Calculations on an anatase-based superlattice with TiO$_2$ and SiO$_2$ layers parallel to the (001) plane (2 and 2 cation planes in turn, stress-free, space group P21/m, the ideal anatase cell's axes a ≤ b) with LDA (remark: the same calculation in r2SCAN+rVV10 missed its lab check) yield a soft-mode frequency along the a axis of 416 cm^-1, a frequency of the soft mode polarized along b of 431 cm^-1, a wavenumber of the soft transverse optical phonon polarised along c of 512 cm^-1, a fraction of the a-axis ionic permittivity due to the soft mode of 0.21, a b-axis soft-mode contribution normalized to the b-axis ionic dielectric constant of 0.42 and a soft-mode fraction of the ionic dielectric constant along c of 0.76. Calculations on the perovskite modification of LaScO$_3$ ((111) film at +2% biaxial strain, space group P21/c, pseudocubic axes a ≤ b ≤ c) with LDA (remark: the same calculation in r2SCAN+rVV10 missed its lab check; r2SCAN+rVV10 missed a lab check of how strain shifts anatase's soft mode) yield a soft-mode frequency along the a axis of 158 cm^-1, a frequency of the soft mode polarized along b of 158 cm^-1, a wavenumber of the soft transverse optical phonon polarised along c of 133 cm^-1, a fraction of the a-axis ionic permittivity due to the soft mode of 0.25, a b-axis soft-mode contribution normalized to the b-axis ionic dielectric constant of 0.25 and a soft-mode fraction of the ionic dielectric constant along c of 0.55. With PBEsol, we obtain for a rutile (101) TiO$_2$/SnO$_2$ SL (1 and 1 cation planes in turn, stress-free, space group Pc, the ideal rutile cell's axes) (remark: the same calculation in r2SCAN+rVV10 missed its lab check; the cell is polar, so this may be a frozen ferroelectric's response; undoped rutile TiO2 comes out much too soft) a soft-mode frequency along the a axis of 156 cm^-1, a frequency of the soft mode polarized along b of 109 cm^-1, a wavenumber of the soft transverse optical phonon polarised along c of 340 cm^-1, a fraction of the a-axis ionic permittivity due to the soft mode of 0.12, a b-axis soft-mode contribution normalized to the b-axis ionic dielectric constant of 0.22 and a soft-mode fraction of the ionic dielectric constant along c of 0.54. With r2SCAN+rVV10, we obtain for rutile TiO2 with 2 In for Ti and 2 interstitial Li in 8 formula units (lowest arrangement found, stress-free, space group C2, the ideal rutile cell's axes a ≤ b) (remark: this method missed its lab check; the cell is polar, so this may be a frozen ferroelectric's response; undoped rutile TiO2 comes out much too soft) a soft-mode frequency along the a axis of 198 cm^-1, a frequency of the soft mode polarized along b of 198 cm^-1, a wavenumber of the soft transverse optical phonon polarised along c of 73 cm^-1, a fraction of the a-axis ionic permittivity due to the soft mode of 0.28, a b-axis soft-mode contribution normalized to the b-axis ionic dielectric constant of 0.44 and a soft-mode fraction of the ionic dielectric constant along c of 0.18. With LDA, we obtain for a rutile (110) TiO$_2$/HfO$_2$ SL (2 and 2 cation planes in turn, stress-free, space group P-1, the ideal rutile cell's axes a ≤ b) (remark: the same calculation in r2SCAN+rVV10 missed its lab check; undoped rutile TiO2 comes out much too soft) a soft-mode frequency along the a axis of 172 cm^-1, a frequency of the soft mode polarized along b of 172 cm^-1, a wavenumber of the soft transverse optical phonon polarised along c of 78 cm^-1, a fraction of the a-axis ionic permittivity due to the soft mode of 0.10, a b-axis soft-mode contribution normalized to the b-axis ionic dielectric constant of 0.20 and a soft-mode fraction of the ionic dielectric constant along c of 0.20. Calculations on rutile-structured TiO$_2$ ((100) film at +1% biaxial strain, space group Pnnm, the ideal rutile cell's axes) with LDA (remark: the same calculation in r2SCAN+rVV10 missed its lab check; functionals disagree on whether it's polar; r2SCAN+rVV10 missed a lab check of how strain shifts anatase's soft mode; undoped rutile TiO2 comes out much too soft) yield a soft-mode frequency along the a axis of 123 cm^-1, a frequency of the soft mode polarized along b of 103 cm^-1, a wavenumber of the soft transverse optical phonon polarised along c of 85 cm^-1, a fraction of the a-axis ionic permittivity due to the soft mode of 0.98, a b-axis soft-mode contribution normalized to the b-axis ionic dielectric constant of 0.99 and a soft-mode fraction of the ionic dielectric constant along c of 1. Calculations on rutile TiO$_2$ with 2 Al_Ti and 1 V_O per 16-f.u. cell (lowest arrangement found, (100) film at -1% biaxial strain, space group Cm, the ideal rutile cell's axes) with LDA (remark: the same calculation in r2SCAN+rVV10 missed its lab check; the rutile cell can't hold a distortion that may lower it; r2SCAN+rVV10 missed a lab check of how strain shifts anatase's soft mode; undoped rutile TiO2 comes out much too soft) yield a soft-mode frequency along the a axis of 88 cm^-1, a frequency of the soft mode polarized along b of 88 cm^-1, a wavenumber of the soft transverse optical phonon polarised along c of 80 cm^-1, a fraction of the a-axis ionic permittivity due to the soft mode of 0.37, a b-axis soft-mode contribution normalized to the b-axis ionic dielectric constant of 0.30 and a soft-mode fraction of the ionic dielectric constant along c of 0.44. Calculations on Ca-alloyed SrHfO$_3$ perovskite with 6 Ca on the Sr sublattice per 8 formula units (one quasi-random cell, stress-free, space group P21/m, pseudocubic axes a ≤ b ≤ c) with r2SCAN+rVV10 (remark: this method missed its lab check) yield a soft-mode frequency along the a axis of 93 cm^-1, a frequency of the soft mode polarized along b of 107 cm^-1, a wavenumber of the soft transverse optical phonon polarised along c of 192 cm^-1, a fraction of the a-axis ionic permittivity due to the soft mode of 0.16, a b-axis soft-mode contribution normalized to the b-axis ionic dielectric constant of 0.12 and a soft-mode fraction of the ionic dielectric constant along c of 0.19. Calculations on TiO$_2$ in the rutile structure with Al on 1 of the Ti sites and H on 1 of the interstitial sites in 8 formula units (lowest arrangement found, (101) film clamped to the lattice of MoO2, space group P1, the ideal rutile cell's axes) with PBEsol (remark: the same calculation in r2SCAN+rVV10 missed its lab check; for one orientation of the dopants; the cell is polar, so this may be a frozen ferroelectric's response; r2SCAN+rVV10 missed a lab check of how strain shifts anatase's soft mode; undoped rutile TiO2 comes out much too soft) yield a soft-mode frequency along the a axis of 63 cm^-1, a frequency of the soft mode polarized along b of 63 cm^-1, a wavenumber of the soft transverse optical phonon polarised along c of 63 cm^-1, a fraction of the a-axis ionic permittivity due to the soft mode of 0.28, a b-axis soft-mode contribution normalized to the b-axis ionic dielectric constant of 0.26 and a soft-mode fraction of the ionic dielectric constant along c of 0.13. Calculations on Zr-alloyed SrTiO$_3$ perovskite with 1 Zr on the Ti sublattice per 4 formula units ((111) film at +2% biaxial strain, space group P1, pseudocubic axes a ≤ b ≤ c) with PBEsol (remark: the same calculation in r2SCAN+rVV10 missed its lab check; for one orientation of the dopants; the cell is polar, so this may be a frozen ferroelectric's response; r2SCAN+rVV10 missed a lab check of how strain shifts anatase's soft mode; omits the quantum motion that keeps real SrTiO3 non-polar) yield a soft-mode frequency along the a axis of 36 cm^-1, a frequency of the soft mode polarized along b of 118 cm^-1, a wavenumber of the soft transverse optical phonon polarised along c of 122 cm^-1, a fraction of the a-axis ionic permittivity due to the soft mode of 0.34, a b-axis soft-mode contribution normalized to the b-axis ionic dielectric constant of 0.12 and a soft-mode fraction of the ionic dielectric constant along c of 0.12. With LDA, we obtain for Zn-alloyed SrTiO$_3$ perovskite with 1 Zn on the Sr sublattice per 4 formula units (stress-free, space group Pm, pseudocubic axes a ≤ b ≤ c) (remark: the same calculation in r2SCAN+rVV10 missed its lab check; the cell is polar, so this may be a frozen ferroelectric's response; omits the quantum motion that keeps real SrTiO3 non-polar) a soft-mode frequency along the a axis of 111 cm^-1, a frequency of the soft mode polarized along b of 105 cm^-1, a wavenumber of the soft transverse optical phonon polarised along c of 185 cm^-1, a fraction of the a-axis ionic permittivity due to the soft mode of 0.13, a b-axis soft-mode contribution normalized to the b-axis ionic dielectric constant of 0.15 and a soft-mode fraction of the ionic dielectric constant along c of 0.17. With r2SCAN+rVV10, we obtain for the perovskite modification of BaTiO$_3$ ((001) film at -1% biaxial strain, space group Cm, pseudocubic axes a ≤ b) (remark: this method missed its lab check; functionals give different space groups; the cell is polar, so this may be a frozen ferroelectric's response; r2SCAN+rVV10 missed a lab check of how strain shifts anatase's soft mode) a soft-mode frequency along the a axis of 139 cm^-1, a frequency of the soft mode polarized along b of 139 cm^-1, a wavenumber of the soft transverse optical phonon polarised along c of 165 cm^-1, a fraction of the a-axis ionic permittivity due to the soft mode of 0.58, a b-axis soft-mode contribution normalized to the b-axis ionic dielectric constant of 0.62 and a soft-mode fraction of the ionic dielectric constant along c of 0.31. With PBEsol, we obtain for Ruddlesden-Popper Sr$_3$Ti$_2$O$_7$ with Sr-site Ba substitution (x = 4/2 per formula unit) (lowest arrangement found, stress-free, space group Fmm2, the ideal Ruddlesden-Popper cell's axes a ≤ b) (remark: the same calculation in r2SCAN+rVV10 missed its lab check; functionals disagree on whether it's polar; the cell is polar, so this may be a frozen ferroelectric's response) a soft-mode frequency along the a axis of 73 cm^-1, a frequency of the soft mode polarized along b of 73 cm^-1, a wavenumber of the soft transverse optical phonon polarised along c of 165 cm^-1, a fraction of the a-axis ionic permittivity due to the soft mode of 0.40, a b-axis soft-mode contribution normalized to the b-axis ionic dielectric constant of 0.40 and a soft-mode fraction of the ionic dielectric constant along c of 0.33. With r2SCAN+rVV10, we obtain for the perovskite modification of CaTiO$_3$ ((001) film clamped to the lattice of SrRuO3, space group Pmn21, pseudocubic axes a ≤ b) (remark: this method missed its lab check; the cell is polar, so this may be a frozen ferroelectric's response; r2SCAN+rVV10 missed a lab check of how strain shifts anatase's soft mode) a soft-mode frequency along the a axis of 134 cm^-1, a frequency of the soft mode polarized along b of 134 cm^-1, a wavenumber of the soft transverse optical phonon polarised along c of 154 cm^-1, a fraction of the a-axis ionic permittivity due to the soft mode of 0.14, a b-axis soft-mode contribution normalized to the b-axis ionic dielectric constant of 0.14 and a soft-mode fraction of the ionic dielectric constant along c of 0.13. Calculations on anatase TiO$_2$:Al,F (1 Al replacing Ti, 1 F replacing O, 8-formula-unit cell) (lowest arrangement found, stress-free, space group Cm, the ideal anatase cell's axes a ≤ b) with LDA (remark: the same calculation in r2SCAN+rVV10 missed its lab check) yield a soft-mode frequency along the a axis of 159 cm^-1, a frequency of the soft mode polarized along b of 230 cm^-1, a wavenumber of the soft transverse optical phonon polarised along c of 363 cm^-1, a fraction of the a-axis ionic permittivity due to the soft mode of 0.15, a b-axis soft-mode contribution normalized to the b-axis ionic dielectric constant of 0.19 and a soft-mode fraction of the ionic dielectric constant along c of 0.15. With LDA, we obtain for Zr-substituted rutile TiO$_2$ (1 Zr_Ti per 8-f.u. cell) ((101) film clamped to the lattice of SnO2, space group P1, the ideal rutile cell's axes) (remark: the same calculation in r2SCAN+rVV10 missed its lab check; for one orientation of the dopants; the cell is polar, so this may be a frozen ferroelectric's response; r2SCAN+rVV10 missed a lab check of how strain shifts anatase's soft mode; undoped rutile TiO2 comes out much too soft) a soft-mode frequency along the a axis of 63 cm^-1, a frequency of the soft mode polarized along b of 53 cm^-1, a wavenumber of the soft transverse optical phonon polarised along c of 63 cm^-1, a fraction of the a-axis ionic permittivity due to the soft mode of 0.16, a b-axis soft-mode contribution normalized to the b-axis ionic dielectric constant of 0.11 and a soft-mode fraction of the ionic dielectric constant along c of 0.11. Calculations on an anatase-based superlattice with TiO$_2$ and ZrO$_2$ layers parallel to the (001) plane (2 and 2 cation planes in turn, stress-free, space group P21/m, the ideal anatase cell's axes a ≤ b) with r2SCAN+rVV10 (remark: this method missed its lab check) yield a soft-mode frequency along the a axis of 51 cm^-1, a frequency of the soft mode polarized along b of 168 cm^-1, a wavenumber of the soft transverse optical phonon polarised along c of 303 cm^-1, a fraction of the a-axis ionic permittivity due to the soft mode of 0.19, a b-axis soft-mode contribution normalized to the b-axis ionic dielectric constant of 0.11 and a soft-mode fraction of the ionic dielectric constant along c of 0.10. With LDA, we obtain for the perovskite modification of SrTiO$_3$ ((110) film at -1% biaxial strain, space group C2/m, pseudocubic axes a ≤ b) (remark: the same calculation in r2SCAN+rVV10 missed its lab check; functionals disagree on whether it's polar; r2SCAN+rVV10 missed a lab check of how strain shifts anatase's soft mode; omits the quantum motion that keeps real SrTiO3 non-polar) a soft-mode frequency along the a axis of 69 cm^-1, a frequency of the soft mode polarized along b of 69 cm^-1, a wavenumber of the soft transverse optical phonon polarised along c of 114 cm^-1, a fraction of the a-axis ionic permittivity due to the soft mode of 0.53, a b-axis soft-mode contribution normalized to the b-axis ionic dielectric constant of 0.61 and a soft-mode fraction of the ionic dielectric constant along c of 0.95. Calculations on (Al, Sb) co-doped anatase TiO$_2$ (1 Al_Ti + 1 Sb_Ti in 16 f.u.) (lowest arrangement found, stress-free, space group Pmm2, the ideal anatase cell's axes a ≤ b) with r2SCAN+rVV10 (remark: this method missed its lab check) yield a soft-mode frequency along the a axis of 260 cm^-1, a frequency of the soft mode polarized along b of 210 cm^-1, a wavenumber of the soft transverse optical phonon polarised along c of 326 cm^-1, a fraction of the a-axis ionic permittivity due to the soft mode of 0.59, a b-axis soft-mode contribution normalized to the b-axis ionic dielectric constant of 0.20 and a soft-mode fraction of the ionic dielectric constant along c of 0.20. With r2SCAN+rVV10, we obtain for rutile TiO$_2$ with 2 La_Ti and 1 V_O per 8-f.u. cell (lowest arrangement found, (101) film clamped to the lattice of SnO2, space group P1, the ideal rutile cell's axes) (remark: this method missed its lab check; the rutile cell is probably only metastable; the rutile cell is partly reconstructed; for one orientation of the dopants; r2SCAN+rVV10 missed a lab check of how strain shifts anatase's soft mode; undoped rutile TiO2 comes out much too soft) a soft-mode frequency along the a axis of 167 cm^-1, a frequency of the soft mode polarized along b of 103 cm^-1, a wavenumber of the soft transverse optical phonon polarised along c of 206 cm^-1, a fraction of the a-axis ionic permittivity due to the soft mode of 0.15, a b-axis soft-mode contribution normalized to the b-axis ionic dielectric constant of 0.13 and a soft-mode fraction of the ionic dielectric constant along c of 0.13.